When the •Si≡O3 defect near the SiO$_{2}$/Si(110) interface (4.3 Å into the amorphous SiO2 from interface 2, total charge 0, reaction: Si-H + HF → Si-F + H2) is calculated with HISS + transition-state theory with a kT/h prefactor (remark: one path at one site in one model; the reactants have a lower arrangement; not checked against measurements), the log10(k$_{forward}$ [s⁻¹]), ZPE included, at 125 °C is -3.8 and the log10(k$_{forward}$ [s⁻¹]), ZPE included, at 400 °C is 3.2.

When a Ge dangling bond (backed by three O) near the interface of nitrided GeO2 on Ge(001) (5.1 Å into the amorphous GeO2 from interface 1, total charge 0, reaction: Ge• + HCl → Ge-Cl + H) is calculated with LC-ωPBE + transition-state theory with a kT/h prefactor (remark: one path at one site in one model; the released atom ends up bonded, not free; not checked against measurements), the log10(k$_{forward}$ [s⁻¹]), ZPE included, at 125 °C is 2.1, the log10(k$_{forward}$ [s⁻¹]), ZPE included, at 400 °C is 6.8, the base-10 logarithm of the reverse rate constant (s⁻¹) including zero-point energy at 125 °C is -3.2 and the base-10 logarithm of the reverse rate constant (s⁻¹) including zero-point energy at 400 °C is 3.6.

We ran HSE06 + transition-state theory with a kT/h prefactor on an O vacancy near the interface of amorphous SiO2 on rutile SnO2(101) (1.9 Å into the rutile SnO2 from interface 1, total charge +1, reaction: H in the O vacancy → the vacancy + H on a nearby anion) (remark: one path at one site in one model; a route with other bond changes is lower; not checked against measurements) and found that its log10(k$_{forward}$ [s⁻¹]), ZPE included, at 125 °C is -12.7, its log10(k$_{forward}$ [s⁻¹]), ZPE included, at 400 °C is -2.0, its base-10 logarithm of the reverse rate constant (s⁻¹) including zero-point energy at 125 °C is -14.4 and its base-10 logarithm of the reverse rate constant (s⁻¹) including zero-point energy at 400 °C is -3.0.

When an unsaturated bond on a C atom bonded to three Si atoms, close to the interface of Al$_{2}$O$_{3}$ on 4H-SiC(0001) (0.9 Å into the 4H-SiC from interface 2, the C face, (000-1), of 4H-SiC against Al2O3, total charge 0, reaction: C-H + H′2 → C-H′ + HH′) is calculated with RPBE + transition-state theory with a kT/h prefactor (remark: one path at one site in one model; the same calculation in HSE06 missed its lab check), the log10(k$_{forward}$ [s⁻¹]), ZPE included, at 125 °C is -1.9, the log10(k$_{forward}$ [s⁻¹]), ZPE included, at 400 °C is 4.4, the base-10 logarithm of the reverse rate constant (s⁻¹) including zero-point energy at 125 °C is -1.9 and the base-10 logarithm of the reverse rate constant (s⁻¹) including zero-point energy at 400 °C is 4.4.

When an oxygen vacancy near the a-Al$_{2}$O$_{3}$/β-Ga$_{2}$O$_{3}$($\bar{2}$01) interface (0.7 Å into the amorphous Al2O3 from interface 2, total charge +2, reaction: H in the O vacancy + H on a nearby anion → the vacancy + H2) is calculated with r2SCAN + transition-state theory with a kT/h prefactor (remark: one path at one site in one model; the reactants have a lower arrangement; not checked against measurements), the log10(k$_{forward}$ [s⁻¹]), ZPE included, at 125 °C is 8.9 and the log10(k$_{forward}$ [s⁻¹]), ZPE included, at 400 °C is 10.8.

We ran r2SCAN+rVV10 + transition-state theory with a kT/h prefactor on a Si dangling bond (backed by two Si and one Ge) near the interface of SiO2 on Si0.5Ge0.5(001) strained to Si (0.8 Å into the Si0.5Ge0.5 from interface 2, total charge 0, reaction: Si-H + HF → Si-F + H2) (remark: one path at one site in one model; the reactants have a lower arrangement; not checked against measurements) and found that its log10(k$_{forward}$ [s⁻¹]), ZPE included, at 125 °C is -3.3 and its log10(k$_{forward}$ [s⁻¹]), ZPE included, at 400 °C is 3.6.

We ran r2SCAN + transition-state theory with a kT/h prefactor on a Si dangling bond (backed by two Si and one Ge, a centre of the Pb family) near the interface of SiO2 on Si0.75Ge0.25(001) strained to Si (0.9 Å into the Si0.75Ge0.25 from interface 1, total charge 0, reaction: Si-F + H2O → Si-OH + HF) (remark: one path at one site in one model; the reactants have a lower arrangement; not checked against measurements) and found that its log10(k$_{forward}$ [s⁻¹]), ZPE included, at 125 °C is 2.8 and its log10(k$_{forward}$ [s⁻¹]), ZPE included, at 400 °C is 7.2.

When an O vacancy near the interface of amorphous HfO2 on amorphous SiO2 (model 2) (2.6 Å into the amorphous HfO2 from interface 1, total charge 0, reaction: the O vacancy + H2 → 2 H on its cations) is calculated with RPBE + transition-state theory with a kT/h prefactor (remark: one path at one site in one model; not checked against measurements), the log10(k$_{forward}$ [s⁻¹]), ZPE included, at 125 °C is 6.6 and the log10(k$_{forward}$ [s⁻¹]), ZPE included, at 400 °C is 9.4.

We ran HSE06 + transition-state theory with a kT/h prefactor on a regular In-O bond near the interface of Al2O3 on In-terminated InP(001) (0.5 Å into the amorphous Al2O3 from interface 1, the upper cation-terminated (001) face of InP against Al2O3, total charge 0, reaction: In-O + H2 → In-H + H-O) (remark: one path at one site in one model; the bonds that change differ from those named; may include a change elsewhere in the stack; not checked against measurements) and found that its log10(k$_{forward}$ [s⁻¹]), ZPE included, at 125 °C is 9.9 and its log10(k$_{forward}$ [s⁻¹]), ZPE included, at 400 °C is 11.4.

We ran HSE06 + transition-state theory with a kT/h prefactor on an N(Al)2(Ga) dangling-bond defect near the interfaces of SiO$_{2}$ with the polar faces of Al$_{0.25}$Ga$_{0.75}$N (0.8 Å into the Al0.25Ga0.75N from interface 2, the N face, (000-1), of Al0.25Ga0.75N against SiO2, total charge 0, reaction: N-H + H′2 → N-H′ + HH′) (remark: one path at one site in one model; not checked against measurements) and found that its log10(k$_{forward}$ [s⁻¹]), ZPE included, at 125 °C is -5.8, its log10(k$_{forward}$ [s⁻¹]), ZPE included, at 400 °C is 2.1, its base-10 logarithm of the reverse rate constant (s⁻¹) including zero-point energy at 125 °C is -5.8 and its base-10 logarithm of the reverse rate constant (s⁻¹) including zero-point energy at 400 °C is 2.1.

When a regular Si-O bond near the interface of HfO$_{2}$/SiO$_{2}$ on Si$_{0.75}$Ge$_{0.25}$(001) strained to Si (1.7 Å into the amorphous SiO2 from interface 1, the upper (001) face of Si0.75Ge0.25 against SiO2, total charge 0, reaction: among the atoms of Si-O + H2, a step that breaks Hf-H and H-H and forms O-H and Si-H) is calculated with HSE06 + transition-state theory with a kT/h prefactor (remark: one path at one site in one model; a more direct path may be much lower; not checked against measurements), the log10(k$_{forward}$ [s⁻¹]), ZPE included, at 125 °C is -24.4, the log10(k$_{forward}$ [s⁻¹]), ZPE included, at 400 °C is -8.9, the base-10 logarithm of the reverse rate constant (s⁻¹) including zero-point energy at 125 °C is 2.3 and the base-10 logarithm of the reverse rate constant (s⁻¹) including zero-point energy at 400 °C is 6.9.

We ran r2SCAN+rVV10 + transition-state theory with a kT/h prefactor on a regular near-interface Si-N bond for nitrided SiO$_{2}$ on polar-face 4H-SiC (1.6 Å into the amorphous SiO2 from interface 1, the Si face, (0001), of 4H-SiC against nitrided SiO2, total charge 0, reaction: Si-N + H2O → Si-OH + H-N) (remark: one path at one site in one model; may include a change elsewhere in the stack; not checked against measurements) and found that its log10(k$_{forward}$ [s⁻¹]), ZPE included, at 125 °C is -2.2, its log10(k$_{forward}$ [s⁻¹]), ZPE included, at 400 °C is 4.2, its base-10 logarithm of the reverse rate constant (s⁻¹) including zero-point energy at 125 °C is 2.5 and its base-10 logarithm of the reverse rate constant (s⁻¹) including zero-point energy at 400 °C is 7.0.